Simulation summary

[PET-OMat-S (machine-learned potential)] Os3NiSb3As5 (Pm), biaxially strained by -2% in the (001) plane: strain energy per atom = 12.94 meV atom⁻¹, mean in-plane stress σ∥ (positive = tensile) = -5.746 GPa
[GGA-PBE] rubidium sodium bismuth chloride (Rb2NaBiCl6) (P4/mmm), biaxially strained by +1% in the (001) plane: perpendicular strain ε⊥ along the (001) normal = -0.555 %